Computed values

crystal  symmetry  system  functional  remark  result
(011)-oriented Pt3Si surface  Pnma  -  RPBE  -  hydrogen adsorption energy calculated with the RPBE functional -0.41 eV; *OH adsorption energy ΔE from RPBE -0.17 eV; E_ads(H) − E_ads(OH) (RPBE) -0.23 eV
TmMg7  Cmcm  (001) surface  RPBE  -  hydrogen adsorption energy calculated with the RPBE functional -0.51 eV
(0001)-oriented Sn2CaAs2 surface  R-3m  -  RPBE  relaxed again to a volume 9% larger than its try's  hydrogen adsorption energy calculated with the RPBE functional 0.99 eV
(0001)-oriented Ga3Hf10Sb3 surface  P-62m  -  RPBE  -  hydrogen adsorption energy calculated with the RPBE functional -1.36 eV